Computed values

Within BEEF-vdW, CuGaAl in P4/nmm is found to have a DOS within ~0.2 eV of EF of 0.287 states/eV per atom.

Within HSE12s, the (100) surface of LaRh2Si2N in I4/mmm (4.0 Å film) is found to have a DOS within ~0.2 eV of EF of 0.454 states/eV per atom.

the YNiGe3(100) surface in Cmmm (8.1 Å film) was studied in HISS, where its DOS within ~0.2 eV of EF equals 0.344 states/eV per atom.

Within r2SCAN, the RhBi4(110) surface in P4/nbm (19.9 Å film) (remark: doubtful) is found to have a DOS within ~0.2 eV of EF of 0.468 states/eV per atom.

Within EV93, the AuCu5Sn6(11-20) surface in R-3 (10.8 Å film) is found to have a DOS within ~0.2 eV of EF of 0.424 states/eV per atom.

Within BEEF-vdW, Ta3W2C5 in Immm is found to have a DOS within ~0.2 eV of EF of 0.375 states/eV per atom.

Within r2SCAN, Pd2Te3 in R-3m is found to have a DOS within ~0.2 eV of EF of 0.397 states/eV per atom.

Within r2SCAN, the In5Sn(10-10) surface in R32 (8.2 Å film) (remark: doubtful) is found to have a DOS within ~0.2 eV of EF of 0.456 states/eV per atom.

the MgSc3Ir2(110) surface in P4/mmm (4.4 Å film) was studied in HSE06, where its DOS within ~0.2 eV of EF equals 0.713 states/eV per atom.

Within LDA, the Mg4Sc3Ag(110) surface in P4/mmm (12.3 Å film) is found to have a DOS within ~0.2 eV of EF of 1.058 states/eV per atom.

Within vdW-DF3-opt1, the Sc3Zn2Ga(110) surface in P4/mmm (9.3 Å film) is found to have a DOS within ~0.2 eV of EF of 1.128 states/eV per atom.

Within LDA, the (10-10) surface of Zr3RuRh2 in P-3m1 (11.9 Å film) is found to have a DOS within ~0.2 eV of EF of 0.826 states/eV per atom.

Within HISS, Fe2Al in I4/mmm is found to have a DOS within ~0.2 eV of EF of 0.207 states/eV per atom, a spin polarisation near the Fermi level of -0.20 % and a maximum site-projected spin moment of 2.955 μB.

Within HISS, the CaCu2Al2(100) surface in I4/mmm (6.2 Å film) (remark: doubtful) is found to have a DOS within ~0.2 eV of EF of 0.397 states/eV per atom.

Ti4In in Immm was studied in r2SCAN, where its DOS within ~0.2 eV of EF equals 1.023 states/eV per atom.

Within r2SCAN, the (10-10) surface of Pd2Ag7 in P-31m (8.5 Å film) (remark: doubtful) is found to have a DOS within ~0.2 eV of EF of 0.381 states/eV per atom.

Within r2SCAN, the (100) surface of V2Pd5 in C2/c (12.1 Å film) is found to have a DOS within ~0.2 eV of EF of 0.866 states/eV per atom, a spin polarisation near the Fermi level of 44.34 % and a maximum site-projected spin moment of 1.817 μB.

Within LDA, the Y2Ni6B(111) surface in Fm-3m (17.8 Å film) (remark: doubtful: the average over energy may be far from the value at the Fermi level itself, and can even change the other way) is found to have a DOS within ~0.2 eV of EF of 0.556 states/eV per atom.

Within PBEsol, the (11-20) surface of V2S3 in R-3c (11.2 Å film) (remark: doubtful) is found to have a DOS within ~0.2 eV of EF of 0.747 states/eV per atom, a spin polarisation near the Fermi level of -4.94 % and a maximum site-projected spin moment of 0.802 μB.

Within r2SCAN, the YNi2Sb2(100) surface in P4/nmm (6.5 Å film) (remark: doubtful) is found to have a DOS within ~0.2 eV of EF of 0.522 states/eV per atom.

A thin (100)-oriented layer of Nb2Au (about 8 Å thick, with Ta for the outermost Nb) was studied in r2SCAN, where its DOS within ~0.2 eV of EF equals 0.712 states/eV per atom.

Within HSE06, the (100) surface of SrMnPdAs2 in I-4m2 (8.3 Å film) is found to have a DOS within ~0.2 eV of EF of 0.255 states/eV per atom, a spin polarisation near the Fermi level of 43.15 % and a maximum site-projected spin moment of 4.019 μB.

the LaRhGa(100) surface in P4/nmm (8.6 Å film) was studied in r2SCAN, where its DOS within ~0.2 eV of EF equals 0.657 states/eV per atom.

Within r2SCAN, the Sr3In4Ga2(010) surface in C2/m (7.3 Å film) is found to have a DOS within ~0.2 eV of EF of 0.659 states/eV per atom.

Within HSE06, the LaAu2ZnAl2(11-20) surface in P-3m1 (4.4 Å film) is found to have a DOS within ~0.2 eV of EF of 0.616 states/eV per atom.

Within HSE06, the Zr2TaGe6(001) surface in C222 (6.9 Å film) is found to have a DOS within ~0.2 eV of EF of 0.537 states/eV per atom.

Ca2PtAu in Amm2 was studied in HSE12s, where its DOS within ~0.2 eV of EF equals 0.293 states/eV per atom and its mean Fermi speed equals 8.208 10⁵ m/s.

AgGeSeS2 in C2/m was studied in HSE06+D3(BJ), where its DOS within ~0.2 eV of EF equals 0.518 states/eV per atom.

Within r2SCAN, a thin (101)-oriented layer of Ca2ScPd3 (about 10 Å thick (on the ordered crystal's own axes), with La for the outermost Ca) is found to have a DOS within ~0.2 eV of EF of 0.664 states/eV per atom.

Within r2SCAN, the (100) surface of FeIrPt6 in I4/mmm (9.6 Å film) is found to have a DOS within ~0.2 eV of EF of 0.919 states/eV per atom, a spin polarisation near the Fermi level of 1.05 % and a maximum site-projected spin moment of 3.606 μB.

The (101) surface of BaYCo4P4 in P4/mmm (10.6 Å film) was studied in r2SCAN, where its DOS within ~0.2 eV of EF equals 0.538 states/eV per atom.

Within BEEF-vdW, Ti4Nb4Zn in I4/mmm is found to have a DOS within ~0.2 eV of EF of 1.274 states/eV per atom.